According to TASK on r²SCAN+rVV10 geometries, a shorted capacitor of polar (Pca21) Hf0.5Zr0.5O2 (001) between Mo(110) electrodes (8 cation planes thick, ordered alloy, bcc Mo strained to fit the film, abrupt single-domain model, polarization counted from cubic fluorite, with 1 O added for each outermost cation at its top interface, at the top electrode) (remark: the same calculation in r2SCAN+rVV10 missed its lab check; includes any change in the interface's bonding) has a change in the electron barrier on polarization switching (pointing away from the electrode minus toward it) of 0.42 eV.
According to PBEsol with a finer k-mesh on r²SCAN+rVV10 geometries, a shorted capacitor of wurtzite Ga0.67Sc0.33N (0001) between Ta(110) electrodes (8 cation planes thick, ordered alloy with zigzag chains of the rarer cation, bcc Ta strained to fit the film, single domain) (remark: the same calculation in r2SCAN+rVV10 missed its lab check; the electrode is strained by up to 6.4%; an interface reacted; rough, as the potential in the film isn't linear; includes any change in the interface's bonding) has a change in the electron barrier on polarization switching (pointing away from the electrode minus toward it) of 0.10 eV.
At the LDA on r²SCAN+rVV10 geometries level, a short-circuited Mo(110)/wurtzite Al0.67Sc0.33N(0001)/Mo(110) capacitor (8 cation planes thick, ordered alloy with zigzag chains of the rarer cation, bcc Mo strained to fit the film, abrupt single-domain model, with Al in place of the metal of the electrode's first plane at its top interface, at the bottom electrode) (remark: the same calculation in r2SCAN+rVV10 missed its lab check; an electrode reconstructed; includes any change in the interface's bonding) shows a change in the electron barrier on polarization switching (pointing away from the electrode minus toward it) of -0.37 eV.
At the LDA on r²SCAN+rVV10 geometries level, a shorted capacitor of polar (Pca21) HfO2 (111) between Ru(0001) electrodes (6 cation planes thick, hcp Ru strained to fit the film, abrupt single-domain model, polarization counted from cubic fluorite, with 1/2 O added and 1/2 H added for each outermost cation at its top interface, at the bottom electrode) (remark: the same calculation in r2SCAN+rVV10 missed its lab check; includes any change in the interface's bonding) shows a change in the electron barrier on polarization switching (pointing away from the electrode minus toward it) of -0.16 eV.
According to r²SCAN+rVV10, a shorted capacitor of polar (Pca21) ZrO2 (001) between Mo(110) electrodes (8 cation planes thick, bcc Mo strained to fit the film, abrupt single-domain model, polarization counted from cubic fluorite, with 1/2 O added for each outermost cation at its top interface, at the top electrode) (remark: this method missed its lab check; includes any change in the interface's bonding) has a change in the electron barrier on polarization switching (pointing away from the electrode minus toward it) of -0.10 eV and an effective screening length of -0.008 Å.
At the TASK on r²SCAN+rVV10 geometries level, a zero-bias MIM junction of FE Hf0.5Zr0.5O2(001) (Pca2_1) with W(110) on both sides (8 cation planes thick, ordered alloy, bcc W strained to fit the film, abrupt single-domain model, polarization counted from cubic fluorite, with Ta in place of the metal of the electrode's first plane at its top interface, at the top electrode) (remark: the same calculation in r2SCAN+rVV10 missed its lab check; includes any change in the interface's bonding) shows a change in the electron barrier on polarization switching (pointing away from the electrode minus toward it) of -0.04 eV.
According to PBEsol with a finer k-mesh on r²SCAN+rVV10 geometries, a shorted metal-ferroelectric-metal structure of Pca2_1 Hf0.5Zr0.5O2(001) with Ti-terminated TiN(111) as top and bottom electrodes (8 cation planes thick, ordered alloy, rock-salt TiN strained to fit the film, abrupt single-domain model, polarization counted from cubic fluorite, with Hf in place of all the outermost cations at its top interface, at the top electrode) (remark: the same calculation in r2SCAN+rVV10 missed its lab check; includes any change in the interface's bonding) has a change in the electron barrier on polarization switching (pointing away from the electrode minus toward it) of -0.17 eV.
According to RPBE on r²SCAN+rVV10 geometries, a zero-bias MIM junction of FE HfO2(001) (Pca2_1) with Pd(111) on both sides (8 cation planes thick, fcc Pd strained to fit the film, abrupt single-domain model, polarization counted from cubic fluorite) (remark: the same calculation in r2SCAN+rVV10 missed its lab check; the electrode is strained by up to 5.3%; an electrode reconstructed; includes any change in the interface's bonding) has a change in the electron barrier on polarization switching (pointing away from the electrode minus toward it) of -0.70 eV.
According to TASK on r²SCAN+rVV10 geometries, a slab of Pca2_1 Hf0.5Zr0.5O2(001) in contact on both sides with the Si face of short-circuited CoSi2(001) electrodes (8 cation planes thick, ordered alloy, fluorite-type CoSi2 strained to fit the film, abrupt single-domain model, polarization counted from cubic fluorite, with 1/2 O removed and 1/2 F added for each outermost cation at its top interface, at the bottom electrode) (remark: the same calculation in r2SCAN+rVV10 missed its lab check; the electrode is strained by up to 5.1%; includes any change in the interface's bonding) has a change in the electron barrier on polarization switching (pointing away from the electrode minus toward it) of 0.09 eV.
According to PBEsol on r²SCAN+rVV10 geometries, a shorted capacitor of polar (Pca21) Hf0.5Zr0.5O2 (001) between Ag(111) electrodes (8 cation planes thick, ordered alloy, fcc Ag strained to fit the film, abrupt single-domain model, polarization counted from cubic fluorite) (remark: the same calculation in r2SCAN+rVV10 missed its lab check; includes any change in the interface's bonding) has a change in the electron barrier on polarization switching (pointing away from the electrode minus toward it) of -0.50 eV.
At the TASK on r²SCAN+rVV10 geometries level, a zero-bias MIM junction of FE ZrO2(001) (Pca2_1) with Ti(0001) on both sides (8 cation planes thick, hcp Ti strained to fit the film, abrupt single-domain model, polarization counted from cubic fluorite) (remark: the same calculation in r2SCAN+rVV10 missed its lab check; includes any change in the interface's bonding) shows a change in the electron barrier on polarization switching (pointing away from the electrode minus toward it) of 0.39 eV.
At the LDA on r²SCAN+rVV10 geometries level, a short-circuited Al(111)/wurtzite AlN(0001)/Al(111) capacitor (12 cation planes thick, fcc Al strained to fit the film, abrupt single-domain model) (remark: the same calculation in r2SCAN+rVV10 missed its lab check; an electrode reconstructed; includes any change in the interface's bonding) shows a change in the electron barrier on polarization switching (pointing away from the electrode minus toward it) of -0.08 eV.
According to LDA on r²SCAN+rVV10 geometries, a shorted capacitor of polar (Pca21) Hf0.5Zr0.5O2 (001) between O-ended IrO2(100) electrodes (10 cation planes thick, ordered alloy, rutile IrO2 strained to fit the film, abrupt single-domain model, polarization counted from cubic fluorite) (remark: the same calculation in r2SCAN+rVV10 missed its lab check; includes any change in the interface's bonding) has a change in the electron barrier on polarization switching (pointing away from the electrode minus toward it) of 1.90 eV.
According to TASK on r²SCAN+rVV10 geometries, a short-circuited Pt(111)/wurtzite AlN(0001)/Pt(111) capacitor (8 cation planes thick, fcc Pt strained to fit the film, abrupt single-domain model, with 1/3 N added for each outermost cation at its top interface, at the bottom electrode) (remark: the same calculation in r2SCAN+rVV10 missed its lab check; an electrode reconstructed; includes any change in the interface's bonding) has a change in the electron barrier on polarization switching (pointing away from the electrode minus toward it) of -0.05 eV.
At the PBEsol with a finer k-mesh on r²SCAN+rVV10 geometries level, a tetragonal P4mm PbZr0.5Ti0.5O3(001) ferroelectric capacitor with Ir(001) electrodes under short-circuit boundary conditions (16 cation planes thick, ending in (Zr,Ti)O2 below and PbO above, ordered alloy, fcc Ir strained to fit the film, abrupt single-domain model, at the bottom electrode) (remark: the same calculation in r2SCAN+rVV10 missed its lab check; a band edge is near the Fermi level in r2SCAN+rVV10, so carriers may spill into the film; includes any change in the interface's bonding) shows a change in the electron barrier on polarization switching (pointing away from the electrode minus toward it) of 0.88 eV.
At the TASK on r²SCAN+rVV10 geometries level, a slab of Pca2_1 Hf0.5Zr0.5O2(111) in contact on both sides with the (111) surface of short-circuited platinum electrodes (6 cation planes thick, ordered alloy, fcc Pt strained to fit the film, abrupt single-domain model, polarization counted from cubic fluorite, with 1/2 N added for each outermost cation at its top interface, at the bottom electrode) (remark: the same calculation in r2SCAN+rVV10 missed its lab check; an electrode reconstructed; includes any change in the interface's bonding) shows a change in the electron barrier on polarization switching (pointing away from the electrode minus toward it) of -0.01 eV.
According to PBEsol with a finer k-mesh on r²SCAN+rVV10 geometries, a shorted capacitor of polar (Pca21) HfO2 (001) between Mo(110) electrodes (8 cation planes thick, bcc Mo strained to fit the film, abrupt single-domain model, polarization counted from cubic fluorite, with 1/2 N added for each outermost cation at its top interface, at the bottom electrode) (remark: the same calculation in r2SCAN+rVV10 missed its lab check; includes any change in the interface's bonding) has a change in the electron barrier on polarization switching (pointing away from the electrode minus toward it) of -0.47 eV.
According to TASK on r²SCAN+rVV10 geometries, a zero-bias MIM junction of FE Hf0.5Zr0.5O2(001) (Pca2_1) with Al(111) on both sides (8 cation planes thick, ordered alloy, fcc Al strained to fit the film, abrupt single-domain model, polarization counted from cubic fluorite) (remark: the same calculation in r2SCAN+rVV10 missed its lab check; the electrode is strained by up to 6.9%; includes any change in the interface's bonding) has a change in the electron barrier on polarization switching (pointing away from the electrode minus toward it) of -0.24 eV.
At the RPBE on r²SCAN+rVV10 geometries level, a zero-bias MIM junction of FE ZrO2(111) (Pca2_1) with Co(0001) on both sides (6 cation planes thick, hcp Co strained to fit the film, abrupt single-domain model, polarization counted from cubic fluorite) (remark: the same calculation in r2SCAN+rVV10 missed its lab check; an electrode reconstructed; includes any change in the interface's bonding) shows a change in the electron barrier on polarization switching (pointing away from the electrode minus toward it) of -0.04 eV.
At the RPBE on r²SCAN+rVV10 geometries level, the TiN/Al0.67Sc0.33N/TiN stack in short circuit ((0001)-oriented wurtzite film, Ti-terminated (111) electrodes) (8 cation planes thick, ordered alloy with zigzag chains of the rarer cation, rock-salt TiN strained to fit the film, single domain, with Si in place of all the outermost cations at its top interface, at the top electrode) (remark: the same calculation in r2SCAN+rVV10 missed its lab check; the electrode is strained by up to 5.6%; an interface reacted; carriers spilled into the film in r2SCAN+rVV10, so barriers and fields reflect a pinned band edge, not the interface; includes any change in the interface's bonding) shows a change in the electron barrier on polarization switching (pointing away from the electrode minus toward it) of -2.11 eV.
At the RPBE on r²SCAN+rVV10 geometries level, a slab of Pca2_1 HfO2(001) in contact on both sides with the Si face of short-circuited MoSi2(001) electrodes (8 cation planes thick, tetragonal MoSi2 strained to fit the film, abrupt single-domain model, polarization counted from cubic fluorite) (remark: the same calculation in r2SCAN+rVV10 missed its lab check; includes any change in the interface's bonding) shows a change in the electron barrier on polarization switching (pointing away from the electrode minus toward it) of -0.93 eV.
According to LDA on r²SCAN+rVV10 geometries, the TiN/Al0.86B0.14N/TiN stack in short circuit ((0001)-oriented wurtzite film, N-terminated (111) electrodes) (8 cation planes thick, ordered alloy with zigzag chains of the rarer cation, rock-salt TiN strained to fit the film, single domain) (remark: the same calculation in r2SCAN+rVV10 missed its lab check; an electrode reconstructed; an interface reacted; includes any change in the interface's bonding) has a change in the electron barrier on polarization switching (pointing away from the electrode minus toward it) of 0.05 eV.
According to PBEsol on r²SCAN+rVV10 geometries, a shorted capacitor of polar (Pca21) ZrO2 (001) between Mo-ended MoN(0001) electrodes (8 cation planes thick, NiAs-type MoN strained to fit the film, abrupt single-domain model, polarization counted from cubic fluorite) (remark: the same calculation in r2SCAN+rVV10 missed its lab check; the electrode is strained by up to 7.6%; includes any change in the interface's bonding) has a change in the electron barrier on polarization switching (pointing away from the electrode minus toward it) of -0.88 eV.
According to PBEsol with a finer k-mesh on r²SCAN+rVV10 geometries, a zero-bias MIM junction of FE Hf0.5Zr0.5O2(111) (Pca2_1) with Ru(0001) on both sides (6 cation planes thick, ordered alloy, hcp Ru strained to fit the film, abrupt single-domain model, polarization counted from cubic fluorite, with Nb in place of the metal of the electrode's first plane at its top interface, at the bottom electrode) (remark: the same calculation in r2SCAN+rVV10 missed its lab check; includes any change in the interface's bonding) has a change in the electron barrier on polarization switching (pointing away from the electrode minus toward it) of -0.22 eV.
At the PBEsol with a finer k-mesh on r²SCAN+rVV10 geometries level, a shorted capacitor of (0001)-oriented wurtzite-type GaN with (001)-oriented, IrO2-terminated SrIrO3 electrodes (8 cation planes thick, cubic perovskite SrIrO3 strained to fit the film, single domain) (remark: the same calculation in r2SCAN+rVV10 missed its lab check; an electrode reconstructed; an interface reacted; sensitive to spin; includes any change in the interface's bonding) shows a change in the electron barrier on polarization switching (pointing away from the electrode minus toward it) of 0.17 eV.